Calculated properties

ordered W0.25Mo0.75SSe in Pm, Mo_Se^× (site 2 of 4), 24-atom host supercell / rev-vdW-DF2 / mean radial shift ⟨Δr⟩ of the defect's first neighbours (negative if inward) -0.099 Å / maximum displacement of a host atom from its unrelaxed position 0.128 Å
(001)-oriented Al5Co surface in P2/m, film thickness 19.4 Å / r²SCAN / WF 4.1 eV
AlCTaTi in R3m / PBE / unit cell dimension a 3.065 Å / lattice parameter c 21.09 Å / mass density 7.775 g/cm^3 / mean NN distance 2.324 Å / separation of the closest pair of atoms 2.107 Å
periclase (magnesia), (001)-oriented surface, film thickness 17.0 Å / LDA (VWN) (remark: doubtful: it includes the strain energy of another functional's geometry) / specific surface energy 1.2 J/m2; vs experimental value: surface energy 1.2 J/m² ((001) face, extrapolated to 0 K)
ordered InGa0.5Al0.5O3 in R3, Zn_Al, substituted fraction x = 1/4 / PBE (remark: doubtful) / M_tot per cell 1 Bohr magnetons
C3Ge2Si4Sn3 in Cm / SCAN / near-Fermi-level density of states (DOS, window half-width ≈ 0.4 eV) 0.167 states/eV per atom
S3SeTaW in P3m1, W_Ta^×, 24-atom host supercell / LDA (remark: doubtful) / near-Fermi-level density of states (DOS, window half-width ≈ 0.4 eV) 0.271 states/eV per atom
Ag3Mg, (111)-oriented slab, ~9 Å thick / PBEsol+D3 / WF 4.4 eV
ordered Al0.5Sc0.25Ga0.25N in Cm / PBEsol / average distance between Al and its 6 nearest neighbours 2.076 Å
(010)-oriented C54 titanium digermanide surface in Fddd, film thickness 4.3 Å / r²SCAN / specific surface energy 1.4 J/m2
caesium dichloroiodide (CsICl2) in R-3m, (11-20)-oriented surface, film thickness 15.0 Å / PBE+D3 (remark: doubtful: it includes the strain energy of another functional's geometry) / specific surface energy 0.2 J/m2
Cl4Cr3InO4, two-dimensional crystal / RPBE (remark: doubtful) / CBM depth below vacuum 4.8 eV
SnGe2O6 in C2 / WC / harmonic mean of the directional hole effective masses 1.994 m₀
pyrargyrite silver thioantimonite in R3c, V_Sb^×, 28-atom host supercell / PBEsol (remark: doubtful) / M_tot per cell 0.282 Bohr magnetons / maximum local spin moment 0.029 Bohr magnetons
AlGa4InN6 in Cm, O_i^×, 36-atom host supercell / PBEsol / calculated largest E_g near the Fermi energy 1.204 eV / calculated energy gap between occupied and unoccupied states 1.204 eV
HfSn2Se6 in C2/m, neutral Se vacancy (next to 1 Hf and 2 Sn), 27-atom cell, from the pure elements / r²SCAN (remark: doubtful: it includes the strain energy of another functional's geometry) / formation energy 1.8 eV
Ge2InS5Sb in P3m1, two-dimensional crystal, 1-layer slab / HSE06@PBE / calculated band gap 1.3 eV
HfWCo2Si2 in Pmc21, (010) surface, 21.2 Å film / LDA / near-Fermi-level density of states (DOS, window half-width ≈ 0.2 eV) 0.613 states/eV per atom
PtIn2 in Fm-3m, Sn substituting for In, 1 in 16 / r²SCAN / substitutional energy 0.1 eV
(110)-oriented BCa3N3 surface in P4/mmm, film thickness 12.6 Å / PBE0@PBE / calculated band gap 2.4 eV
NiPdSi2 in P2_1 / PBEsol (remark: doubtful: it includes the strain energy of another functional's geometry) / formation energy -0.4 eV atom⁻¹
(110)-oriented CNTi2 surface in P4/mmm, film thickness 8.6 Å / PBEsol / WF 3.6 eV
germanium(IV) sulfide (GeS2) in P4_2/nmc, Ge_S^×, S-rich case, periodic cell with 24 atoms / revPBE+D3(BJ) (remark: doubtful: it includes the strain energy of another functional's geometry) / formation energy 2.7 eV
(001)-oriented BaS3Se surface in P2_1/m, film thickness 13.6 Å / PBEsol+D3(BJ) (remark: doubtful: it includes the strain energy of another functional's geometry) / specific surface energy 0.4 J/m2
ordered Ge2.5Si0.5N4 in Pm, In_Ge (site 1 of 5), substituted fraction x = 1/10 / r²SCAN+D3(BJ)-ATM / substitutional energy 3.0 eV
AgBi2NaO6 in R3 / SevenNet-l3i5 (machine-learned potential) (remark: doubtful: the cell and its end members may not have kept one structure) / E_mix (ref. AgBiO3 and NaBiO3, both R-3) -3.121 meV per atom
Mn2As in P4/nmm, (100) surface, 5.3 Å film / PBEsol / near-Fermi-level density of states (DOS, window half-width ≈ 0.2 eV) 0.926 states/eV per atom / DOS spin polarization near E_F -2.38 % / maximum local spin moment 3.156 Bohr magnetons
Li2LuCl5 in I4/m, (100) surface, 8.1 Å film / RPBE (remark: doubtful: it includes the strain energy of another functional's geometry) / specific surface energy 0.2 J/m2
(001)-oriented B1 indium(III) nitride surface, film thickness 7.1 Å / PET-OMat-S (machine-learned potential) / specific surface energy 0.7 J/m2
(110)-oriented SSeSn surface in Imma, film thickness 13.5 Å / r²SCAN / ionization energy 6.0 eV
HfSe4Ta in C2/m, two-dimensional crystal, 4 ML / PBE+D3(BJ) / energy of cleavage 0.6 J/m2
ordered MgBr1.5I0.5 in P3m1, Au_Mg (next to 6 Br), substituted fraction x = 1/8 / PBE+D3(BJ) (remark: doubtful) / lattice parameter c 12.79 Å